DFT results

A neutral S-on-Se antisite (site 1 of 4) in NbWS2Se2 (Cm) (24-atom cell) was studied in HSE06+D3(BJ), where its near-Fermi-level density of states (DOS, window half-width ≈ 0.4 eV) equals 0.295 states/eV per atom.